Relaxed structures from a DFT study of these cases:
- C on O's site with added H near the interface of amorphous HfO2 on amorphous InGaZnO4
- C on O's site near the interface of amorphous HfO2 on amorphous InGaZnO4

They can include metastable forms and reference structures, such as a clean host or a free molecule. Learned potentials proposed many of the starting structures, and made any amorphous part.

A periodic cell (CGa20HHf40In20O159Zn20, charge +7), relaxed in r2SCAN:
261
Lattice="11 0 0 0 11 0 0 0 26.3517" pbc="T T T"
O 7.922 1.103 0.072
O 6.04 8.484 0.135
In 1.783 9.45 0.128
O 5.305 0.146 0.454
Ga 0.933 4.45 0.63
O 3.426 8.251 0.634
In 9.609 2.222 0.786
O 10.443 5.763 0.864
Zn 5.224 2.095 0.98
O 0.231 8.107 1.084
O 4.358 4.905 1.611
O 7.262 5.657 1.556
O 7.717 9.791 1.568
Zn 7.038 7.699 1.667
In 1.945 1.154 1.796
In 4.858 9.621 1.763
In 9.782 9.717 1.761
O 0.79 10.404 1.775
O 0.813 2.943 1.896
Zn 7.234 0.662 1.988
O 1.774 5.473 2.007
Ga 9.024 5.619 2.099
In 3.571 6.734 2.101
O 3.733 2.132 2.255
O 6.549 2.544 2.433
Zn 6.033 4.421 2.433
Ga 0.555 6.847 2.365
O 9.319 3.83 2.54
O 8.851 7.498 2.459
O 9.23 1.041 2.679
Zn 3.086 3.881 2.679
O 3.214 10.481 2.72
O 5.267 7.805 2.848
O 1.942 7.845 3.218
O 5.902 10.853 3.345
Zn 8.135 2.613 3.517
Ga 1.621 9.854 3.533
In 0.181 3.965 3.639
Zn 4.25 0.884 3.737
O 10.528 6.025 3.729
O 10.503 9.427 3.909
O 1.215 0.746 3.964
O 5.988 5.137 4.245
O 2.139 3.75 4.448
In 9.373 7.772 4.501
In 10.221 0.458 4.574
Ga 6.907 10.186 4.69
In 5.72 7.138 4.796
O 3.593 6.231 4.881
O 7.417 8.432 4.872
Ga 2.45 7.6 5.03
O 10.654 2.701 5.243
O 2.383 9.389 5.242
O 8.286 0.285 5.325
O 3.734 1.65 5.411
O 7.924 3.164 5.371
In 1.696 1.849 5.733
Ga 6.655 4.383 5.735
In 3.42 4.413 5.949
O 0.777 7.415 5.949
O 5.944 10.709 6.227
Ga 9.369 3.013 6.464
O 9.751 6.862 6.53
O 4.837 7.979 6.538
O 0.351 0.376 6.589
Zn 5.171 1.587 6.568
O 7.065 5.936 6.611
C 0.053 6.637 6.648
O 5.248 3.607 6.684
Zn 1.444 9.755 6.87
Ga 7.696 0.398 7.112
Ga 4.8 9.637 7.267
O 2.047 3.303 7.395
O 0.495 5.702 7.36
O 9.135 1.729 7.725
O 9.232 4.403 7.785
Zn 5.44 6.64 7.772
O 3.161 10.3 7.756
O 6.562 1.636 7.948
H 10.161 4.711 7.929
Ga 8.427 6.206 7.893
O 3.95 5.373 7.994
O 8.555 10.099 8.059
In 10.414 0.087 8.545
Zn 2.042 5.054 8.496
O 0.367 9.143 8.455
Ga 4.949 3.872 8.624
O 7.027 7.036 8.886
O 5.687 9.925 8.854
Zn 2.108 2.175 8.984
O 4.103 2.396 9.342
In 8.021 2.689 9.304
O 9.736 6.582 9.309
Zn 5.431 0.794 9.429
In 7.448 9.017 9.442
O 6.466 4.36 9.495
Ga 2.656 10.102 9.518
O 1.357 0.41 9.563
Ga 10.607 8.228 9.846
O 3.318 8.515 10.201
O 9.704 1.097 10.337
O 2.063 5.413 10.315
O 6.757 1.563 10.698
O 9.16 9.148 10.713
O 4.011 10.974 10.67
O 1.564 2.559 10.868
O 8.784 3.815 10.881
Ga 9.569 5.535 10.853
In 6.414 6.254 10.853
Ga 2.575 7.012 11.119
O 0.88 7.893 11.077
O 6.377 8.515 11.179
Ga 4.697 9.239 11.271
Zn 0.489 0.832 11.402
In 3.53 1.831 11.511
O 4.417 6.497 11.486
In 8.289 0.353 11.598
Ga 1.686 4.216 11.72
O 8.288 6.456 11.749
Zn 6.828 3.125 11.911
O 10.929 5.01 11.942
O 3.562 3.782 12.161
O 0.24 10.142 12.47
O 6.252 4.767 12.584
In 9.776 3.19 12.705
In 8.654 8.391 12.713
Ga 4.437 5.222 12.796
Ga 0.94 8.487 12.929
O 8.009 2.006 13.036
O 4.333 9.261 13.044
O 2.143 6.865 13.072
O 0.041 1.694 13.205
O 7.68 10.331 13.225
O 2.933 1.066 13.322
O 10.44 7.558 13.515
O 1.361 4.013 13.623
Zn 7.619 5.745 13.784
O 9.383 4.688 14.046
O 7.343 7.595 14.028
Zn 5.887 8.71 13.98
Hf 0.222 5.774 14.124
Zn 10.569 10.88 14.053
Zn 3.294 10.373 14.203
Hf 1.752 2.231 14.483
O 4.311 5.62 14.576
O 1.86 8.916 14.638
Hf 7.518 0.946 14.801
O 5.796 2.256 15.202
Hf 3.12 7.345 15.155
O 9.17 10.972 15.376
O 0.831 0.345 15.502
O 7.107 4.906 15.519
Hf 5.268 4.16 15.641
O 1.682 5.93 15.619
O 4.845 8.29 15.595
O 8.701 2.42 15.732
O 3.264 2.903 15.828
O 6.158 10.769 15.792
O 10.212 5.992 15.924
O 0.545 2.761 15.997
O 3.303 10.826 16.074
Hf 8.982 4.392 16.188
Hf 4.662 1.147 16.614
Hf 10.215 1.277 16.614
Hf 1.345 9.738 16.728
O 7.625 7.754 16.999
O 2.514 7.918 17.078
O 10.873 8.245 17.114
Hf 6.103 9.073 17.068
Hf 0.648 6.395 17.372
Hf 1.854 3.328 17.537
O 5.309 4.488 17.535
O 10.888 4.303 17.644
O 10.469 10.604 17.777
O 8.243 4.68 18.005
O 6.024 1.579 18.054
Hf 9.111 8.678 18.149
O 3.541 2.211 18.248
O 5.231 7.546 18.17
O 9.359 1.939 18.322
Hf 6.798 6.174 18.337
O 7.646 10.087 18.315
O 2.203 10.239 18.404
O 2.139 5.18 18.476
O 4.964 10.157 18.472
O 1.058 1.911 18.644
Hf 3.576 8.562 19.021
Hf 5.28 3.236 19.215
Hf 9.852 3.751 19.294
O 10.661 6.218 19.308
O 8.181 7.242 19.361
Hf 9.907 0.405 19.645
Hf 6.391 0.305 19.692
Hf 2.649 0.829 19.667
O 1.765 7.795 19.709
O 6.002 5.279 19.939
O 10.091 9.073 19.932
O 6.92 2.564 20.213
Hf 1.447 5.793 20.331
O 4.657 1.345 20.372
O 8.757 4.801 20.596
O 3.073 9.965 20.633
O 8.216 0.091 20.705
O 0.665 0.197 20.666
O 9.826 2.165 20.741
O 0.489 4.056 20.655
O 4.329 7.669 20.728
O 4.142 3.912 20.756
Hf 9.366 6.71 20.955
Hf 0.897 9.137 21.045
O 2.354 2.041 21.317
O 6.056 10.013 21.439
Hf 4.712 5.785 21.59
Hf 7.492 3.704 21.741
Hf 0.481 2.273 21.825
O 0.253 7.079 21.765
O 8.012 7.91 21.92
O 2.596 5.952 21.992
Hf 4.248 9.325 22.229
Hf 4.163 2.388 22.254
Hf 7.958 9.896 22.35
O 6.501 5.315 22.493
O 10.122 9.634 22.545
O 2.177 8.699 22.627
O 4.084 0.325 22.817
O 6.179 2.498 22.878
O 9.005 5.759 22.895
O 8.726 2.995 23.18
O 4.178 4.345 23.177
O 5.149 7.477 23.163
O 0.694 0.89 23.445
Hf 1.624 6.971 23.443
O 0.472 3.469 23.471
Hf 7.326 6.885 23.528
O 8.575 0.241 23.949
O 7.246 8.889 24.107
O 3.293 2.234 24.25
Hf 9.791 4.43 24.236
Hf 10.447 10.518 24.31
O 6.196 0.349 24.52
Hf 7.34 2.056 24.524
O 3.953 9.44 24.519
O 0.129 6.091 24.577
Hf 4.214 0.418 24.829
O 3.024 6.402 24.865
O 0.648 8.718 24.851
Hf 1.266 2.159 24.963
Hf 4.103 4.325 25.085
Hf 4.604 7.64 25.174
O 5.623 5.842 25.265
O 8.44 6.536 25.288
O 5.585 2.971 25.646
O 8.324 3.655 25.571
Hf 10.199 7.395 25.784
Hf 7.296 10.1 25.771
O 10.862 0.905 25.91
O 10.804 3.463 25.871
O 9.338 9.365 25.869
O 2.337 3.784 25.989
O 2.464 0.491 26.084
Zn 7.146 5.053 26.084

A periodic cell (CGa20HHf40In20O159Zn20, charge +7), relaxed in r2SCAN:
261
Lattice="11 0 0 0 11 0 0 0 26.3517" pbc="T T T"
O 7.886 1.07 0.063
In 1.816 9.462 0.091
O 6.032 8.476 0.153
O 5.288 0.137 0.45
Ga 0.983 4.529 0.643
In 9.531 2.261 0.732
O 3.421 8.247 0.669
O 10.456 5.806 0.885
Zn 5.289 2.091 0.954
O 0.154 8.188 1.119
O 7.209 5.584 1.508
O 4.345 4.903 1.599
O 7.733 9.756 1.581
Zn 7.045 7.667 1.673
In 9.792 9.877 1.7
O 0.804 10.493 1.682
In 1.996 1.214 1.788
In 4.85 9.616 1.773
Zn 7.25 0.641 2.014
O 1.074 3.118 1.999
O 1.804 5.64 1.96
Ga 8.972 5.555 2.006
In 3.606 6.741 2.17
O 3.824 2.128 2.268
O 6.633 2.547 2.39
Ga 0.531 6.921 2.381
O 9.408 3.84 2.546
Zn 5.988 4.389 2.47
O 8.795 7.34 2.54
O 9.264 1.048 2.625
Zn 3.055 3.868 2.631
O 3.198 10.49 2.725
O 5.305 7.812 2.874
O 1.892 7.993 3.262
O 5.917 10.841 3.346
Ga 1.513 9.918 3.405
Zn 8.185 2.635 3.523
Zn 4.289 0.896 3.713
In 0.236 4.046 3.715
O 1.183 0.793 3.927
O 10.719 6.107 3.863
O 10.504 9.484 3.86
O 5.852 5.062 4.286
O 2.247 3.712 4.498
In 9.406 7.786 4.489
In 10.219 0.509 4.62
Ga 6.918 10.179 4.706
O 3.554 6.327 4.757
In 5.81 7.105 4.814
O 7.46 8.444 4.874
Ga 2.441 7.687 5.019
O 2.39 9.553 5.244
O 8.277 0.316 5.295
O 10.669 2.764 5.287
O 7.96 3.187 5.347
H 3.082 10.247 5.351
O 3.633 1.102 5.504
In 1.705 1.885 5.749
Ga 6.647 4.344 5.756
In 3.417 4.591 5.953
O 0.86 7.681 6.064
O 5.973 10.659 6.252
Ga 9.39 3.136 6.535
O 7.053 5.98 6.506
O 9.841 6.923 6.514
O 4.817 7.949 6.512
O 0.366 0.374 6.583
Zn 5.095 1.546 6.566
O 5.163 3.562 6.635
C 0.143 6.739 6.615
Zn 1.366 9.731 7.003
Ga 7.717 0.453 7.101
O 0.637 5.73 7.142
Ga 4.868 9.58 7.32
O 2.085 3.292 7.405
O 9.141 1.726 7.701
O 8.89 4.329 7.838
Zn 5.498 6.613 7.759
O 3.167 10.133 7.756
O 6.523 1.665 7.889
O 3.915 5.41 7.944
Ga 8.514 6.131 7.854
O 8.534 10.141 8.067
Zn 1.94 5.031 8.487
O 0.26 9.168 8.488
In 10.389 0.132 8.577
Ga 4.842 3.87 8.601
O 7.099 6.997 8.84
O 5.708 9.904 8.903
Zn 2.094 2.162 8.991
In 7.947 2.863 9.172
O 4.087 2.362 9.331
O 9.809 6.568 9.287
Zn 5.478 0.804 9.419
In 7.493 8.977 9.418
O 1.409 0.385 9.542
O 6.314 4.402 9.517
Ga 2.727 10.107 9.546
Ga 10.606 8.21 9.878
O 3.345 8.512 10.234
O 2.1 5.387 10.298
O 9.812 1.087 10.398
O 6.818 1.609 10.615
O 9.169 9.146 10.723
O 4.072 10.972 10.683
Ga 9.582 5.508 10.804
In 6.423 6.237 10.831
O 1.581 2.533 10.883
O 8.738 3.817 10.869
Ga 2.596 6.994 11.116
O 0.906 7.87 11.077
O 6.411 8.467 11.16
Ga 4.746 9.218 11.278
Zn 0.539 0.796 11.421
In 8.3 0.381 11.549
In 3.55 1.821 11.516
O 4.428 6.496 11.499
Ga 1.699 4.2 11.713
O 8.31 6.44 11.721
Zn 6.863 3.144 11.86
O 10.934 4.971 11.913
O 3.574 3.772 12.157
O 0.306 10.126 12.485
O 6.266 4.761 12.586
In 9.78 3.164 12.654
In 8.644 8.382 12.691
Ga 4.455 5.208 12.792
Ga 0.956 8.457 12.93
O 8 2.006 13.018
O 4.371 9.263 13.047
O 2.15 6.84 13.079
O 0.04 1.682 13.229
O 7.697 10.341 13.178
O 2.937 1.056 13.325
O 10.443 7.538 13.499
O 1.371 4.001 13.621
Zn 7.646 5.723 13.757
O 9.396 4.651 14.031
O 7.364 7.573 14.029
Zn 5.886 8.65 13.992
Zn 10.563 10.854 14.038
Hf 0.218 5.752 14.11
Zn 3.3 10.356 14.196
Hf 1.742 2.217 14.476
O 4.314 5.6 14.575
O 1.875 8.892 14.646
Hf 7.513 0.925 14.766
O 5.795 2.238 15.19
Hf 3.119 7.315 15.16
O 9.159 10.945 15.358
O 0.818 0.314 15.505
O 7.114 4.895 15.509
Hf 5.276 4.143 15.631
O 1.676 5.908 15.621
O 4.843 8.264 15.605
O 8.689 2.394 15.726
O 3.267 2.889 15.83
O 6.156 10.755 15.784
O 10.206 5.973 15.912
O 0.547 2.728 16.011
O 3.303 10.812 16.07
Hf 8.977 4.369 16.171
Hf 4.659 1.137 16.602
Hf 10.199 1.248 16.597
Hf 1.349 9.719 16.72
O 7.626 7.748 17
O 2.514 7.9 17.087
O 10.868 8.232 17.113
Hf 6.103 9.066 17.066
Hf 0.637 6.376 17.362
Hf 1.856 3.315 17.537
O 5.318 4.478 17.527
O 10.895 4.297 17.64
O 10.452 10.592 17.785
O 8.254 4.672 18
O 6.02 1.569 18.052
Hf 9.11 8.675 18.149
O 3.542 2.198 18.247
O 5.233 7.537 18.174
O 9.372 1.94 18.318
Hf 6.803 6.166 18.327
O 7.639 10.079 18.315
O 2.197 10.236 18.4
O 2.138 5.171 18.477
O 4.96 10.146 18.473
O 1.064 1.92 18.677
Hf 3.571 8.554 19.008
Hf 5.28 3.228 19.204
Hf 9.855 3.754 19.287
O 10.659 6.205 19.311
O 8.179 7.235 19.362
Hf 9.904 0.41 19.647
Hf 6.385 0.296 19.683
Hf 2.643 0.827 19.666
O 1.762 7.79 19.713
O 6.009 5.268 19.935
O 10.086 9.053 19.941
O 6.918 2.561 20.211
Hf 1.445 5.788 20.323
O 4.653 1.339 20.375
O 8.763 4.803 20.604
O 3.064 9.955 20.629
O 8.211 0.08 20.7
O 0.657 0.192 20.673
O 9.818 2.167 20.746
O 4.139 3.909 20.745
O 0.487 4.056 20.669
O 4.324 7.664 20.722
Hf 9.36 6.716 20.961
Hf 0.894 9.132 21.039
O 2.35 2.035 21.329
O 6.046 10.008 21.438
Hf 4.712 5.784 21.574
Hf 7.488 3.713 21.73
Hf 0.475 2.283 21.829
O 0.251 7.076 21.773
O 7.994 7.896 21.934
O 2.594 5.949 21.989
Hf 4.162 2.385 22.244
Hf 4.236 9.316 22.217
Hf 7.943 9.88 22.339
O 6.5 5.324 22.486
O 10.112 9.63 22.549
O 2.17 8.697 22.63
O 4.068 0.314 22.819
O 6.18 2.491 22.875
O 9.008 5.767 22.915
O 8.718 3.029 23.189
O 4.18 4.347 23.157
O 5.124 7.503 23.166
Hf 1.623 6.966 23.432
O 0.702 0.904 23.455
O 0.455 3.479 23.491
Hf 7.317 6.868 23.562
O 8.562 0.264 23.912
O 7.234 8.884 24.116
O 3.319 2.254 24.262
Hf 9.796 4.457 24.263
Hf 10.435 10.537 24.293
O 6.177 0.347 24.517
Hf 7.356 2.029 24.489
O 0.138 6.11 24.602
O 3.892 9.439 24.564
Hf 4.196 0.416 24.821
O 3.031 6.392 24.866
O 0.64 8.742 24.859
Hf 1.261 2.186 24.977
Hf 4.099 4.346 25.061
O 5.654 5.87 25.201
Hf 4.594 7.643 25.179
O 8.456 6.506 25.309
O 8.364 3.606 25.604
O 5.642 3.055 25.663
Hf 10.188 7.423 25.796
O 9.319 9.397 25.844
Hf 7.266 10.086 25.777
O 10.814 0.955 25.893
O 10.84 3.5 25.939
O 2.348 3.81 25.972
O 2.45 0.538 26.078
Zn 7.044 4.908 26.071

A periodic cell (CGa20HHf40In20O159Zn20, charge +5), relaxed in r2SCAN:
261
Lattice="11 0 0 0 11 0 0 0 26.3517" pbc="T T T"
O 7.904 1.131 0.088
O 6.069 8.476 0.147
In 1.796 9.412 0.213
O 5.3 0.139 0.42
Ga 0.933 4.535 0.615
O 3.477 8.279 0.711
In 9.579 2.263 0.824
Zn 5.348 2.095 0.943
O 10.402 5.745 0.854
O 0.258 8.106 1.174
O 4.477 4.982 1.607
O 7.69 9.822 1.574
O 7.368 5.696 1.73
Zn 7.14 7.761 1.702
In 1.971 1.158 1.846
O 1.853 5.683 1.827
In 4.902 9.666 1.791
In 9.766 9.757 1.753
O 0.96 3.035 1.941
O 0.794 10.388 1.941
Zn 7.355 0.718 2.048
O 3.785 2.183 2.141
Ga 9.157 5.619 2.232
In 3.671 6.781 2.26
O 6.667 2.578 2.383
Zn 3.029 3.942 2.427
Zn 6.077 4.421 2.538
Ga 0.683 6.929 2.526
O 8.965 7.612 2.545
O 9.368 3.756 2.6
O 9.36 0.9 2.659
O 5.425 7.877 2.841
O 3.28 10.554 2.834
O 5.953 10.972 3.324
O 2.017 7.946 3.413
Zn 4.39 1.105 3.636
Ga 1.664 9.85 3.601
Zn 8.157 2.697 3.727
O 10.567 5.973 3.716
In 0.272 3.855 3.795
O 1.336 0.789 4.117
O 2.273 4.064 4.236
O 5.899 4.928 4.455
O 3.839 6.435 4.598
O 10.665 9.348 4.564
In 10.292 0.599 4.68
In 5.955 7.061 4.721
In 9.317 7.651 4.653
Ga 6.951 10.271 4.666
O 7.414 8.543 4.83
O 10.192 2.772 5.206
O 8.346 0.29 5.328
Ga 2.923 7.838 5.258
O 3.941 2.035 5.389
O 7.285 2.779 5.421
In 3.887 4.399 5.447
O 2.371 9.583 5.408
O 7.896 6.189 5.849
In 2.342 0.734 6.022
Ga 7.078 4.494 5.972
Zn 5.697 1.857 6.082
O 5.939 10.796 6.14
O 1.363 7.259 6.265
Zn 0.539 9.329 6.448
O 4.687 8.07 6.457
O 0.345 0.332 6.669
O 10.274 6.922 6.668
C 0.516 6.567 6.916
Ga 10.019 3.045 7.019
Ga 7.786 0.509 7.113
O 5.525 4.694 7.075
Ga 4.88 9.761 7.259
O 2.963 4.816 7.362
O 8.611 4.302 7.542
H 3.205 5.744 7.5
O 3.332 10.732 7.637
Ga 8.754 6.172 7.698
Zn 5.5 6.715 7.658
O 6.475 1.705 7.853
O 9.106 1.702 7.884
O 0.549 3.35 7.943
O 8.633 10.065 7.918
Zn 1.067 5.18 8.306
O 7.265 6.982 8.508
O 0.592 9.1 8.475
In 10.375 0.071 8.663
Ga 4.517 4.299 8.842
O 5.797 10.005 8.817
Zn 1.748 2.376 9.078
In 7.682 2.957 9.109
Zn 5.173 1.023 9.189
O 3.762 2.637 9.178
O 4.415 6.184 9.163
O 9.993 6.349 9.244
Ga 2.432 10.093 9.19
In 7.57 8.941 9.286
O 1.272 0.454 9.548
O 3.425 8.636 9.775
O 6.136 4.295 9.918
Ga 10.844 8.028 9.85
O 1.977 5.313 10.041
O 3.892 0.124 10.422
Ga 2.93 6.895 10.429
O 9.692 0.822 10.505
O 9.299 8.814 10.535
O 6.531 1.666 10.567
In 6.167 6.352 10.647
O 8.74 3.7 10.76
Ga 9.441 5.435 10.785
O 6.33 8.504 10.935
Ga 4.708 9.469 10.921
O 1.383 2.527 11.007
O 1.25 7.784 10.998
In 7.977 0.509 11.506
Zn 0.427 0.672 11.486
In 3.381 1.857 11.466
Ga 1.584 4.281 11.624
O 8.066 6.321 11.594
O 4.32 6.65 11.742
Zn 6.614 3.268 11.798
O 3.482 3.897 11.948
O 10.825 4.982 11.898
O 0.308 9.961 12.499
In 9.678 3.11 12.619
In 8.662 8.341 12.555
O 4.428 9.558 12.733
Ga 4.297 5.215 12.883
Ga 1.028 8.288 12.874
O 7.802 2.059 12.981
O 6.071 4.563 13.095
O 7.77 10.294 13.095
O 10.817 1.547 13.237
O 2.795 1.054 13.278
O 10.406 7.43 13.341
O 1.982 6.673 13.397
O 1.27 3.922 13.564
Zn 5.73 8.535 13.595
Zn 7.683 5.736 13.737
O 7.275 7.584 13.845
O 9.344 4.578 14.045
Zn 10.456 10.677 14.013
Hf 0.217 5.678 14.13
Zn 3.282 10.308 14.108
Hf 1.528 2.123 14.441
Hf 7.441 0.905 14.73
O 4.188 5.501 14.697
O 1.872 8.874 14.654
O 5.689 2.25 15.123
Hf 2.985 7.165 15.222
O 4.736 8.222 15.299
O 9.078 10.878 15.347
Hf 5.592 4.228 15.431
O 0.756 0.325 15.504
O 8.5 2.335 15.74
O 7.297 5.147 15.67
O 2.956 2.646 15.826
O 1.639 5.683 15.796
O 6.103 10.798 15.779
O 0.2 2.81 15.91
O 10.19 6.008 15.905
O 3.365 10.713 16.031
Hf 9.159 4.275 16.222
Hf 4.531 1.24 16.535
Hf 10.089 1.189 16.566
Hf 1.351 9.733 16.71
Hf 5.837 9.01 16.805
O 7.525 8.033 16.967
O 2.419 7.871 17.103
O 10.822 8.269 17.132
O 5.362 4.34 17.369
Hf 0.603 6.412 17.42
Hf 1.784 3.368 17.453
O 10.889 4.348 17.645
O 10.515 10.623 17.829
O 5.08 7.411 17.938
O 5.882 1.49 18.034
O 8.304 4.67 17.997
O 3.489 2.276 18.245
Hf 6.78 6.143 18.176
Hf 9.073 8.772 18.15
O 9.38 2.039 18.279
O 2.288 10.262 18.352
O 2.123 5.16 18.535
O 5.118 9.944 18.536
O 1.051 1.974 18.625
O 8.002 10.43 18.572
Hf 3.564 8.511 19.007
Hf 5.232 3.229 19.125
O 8.142 7.221 19.236
Hf 9.849 3.851 19.322
O 10.633 6.129 19.343
Hf 9.69 0.492 19.611
Hf 2.567 0.867 19.644
Hf 6.345 0.28 19.722
O 1.716 7.787 19.713
O 5.91 5.317 19.761
O 10.027 8.863 20.007
O 6.868 2.54 20.142
O 4.581 1.312 20.359
Hf 1.436 5.774 20.366
O 0.51 0.195 20.62
O 8.689 4.858 20.608
O 2.999 9.959 20.632
O 4.16 3.885 20.747
O 0.475 4.045 20.729
O 4.322 7.649 20.684
O 9.701 2.258 20.752
O 8.146 0.209 20.924
Hf 9.328 6.792 20.914
Hf 0.838 9.139 21.049
O 2.287 2.013 21.354
Hf 4.733 5.755 21.533
O 6.012 9.978 21.455
Hf 7.532 3.594 21.695
Hf 0.401 2.253 21.837
O 0.239 7.045 21.794
O 7.931 7.899 21.91
O 2.619 5.954 22.005
Hf 4.138 2.361 22.236
Hf 4.204 9.314 22.21
O 6.531 5.264 22.383
Hf 7.913 9.878 22.414
O 2.13 8.7 22.637
O 10.088 9.59 22.609
O 4.057 0.304 22.821
O 6.173 2.467 22.846
O 9.015 5.779 22.924
O 5.131 7.445 23.142
O 8.716 2.979 23.23
O 4.188 4.32 23.169
Hf 1.628 6.962 23.448
O 0.647 0.88 23.478
O 0.434 3.445 23.499
Hf 7.301 6.823 23.527
O 8.558 0.187 24.041
O 7.217 8.836 24.149
O 3.264 2.207 24.263
Hf 9.765 4.455 24.27
Hf 10.444 10.489 24.359
O 6.178 0.35 24.504
Hf 7.306 2.081 24.545
O 3.952 9.415 24.513
O 0.159 6.08 24.626
Hf 4.191 0.398 24.836
O 3.067 6.402 24.872
O 0.659 8.713 24.923
Hf 1.244 2.165 24.987
Hf 4.118 4.352 25.07
O 5.712 5.846 25.211
Hf 4.641 7.647 25.185
O 8.464 6.531 25.306
O 5.587 2.972 25.599
O 8.294 3.693 25.605
Hf 7.282 10.11 25.776
O 10.805 3.466 25.915
Hf 10.219 7.37 25.851
O 9.34 9.347 25.933
O 10.861 0.9 25.978
O 2.343 3.812 25.982
O 2.454 0.444 26.141
Zn 7.199 5.149 26.217
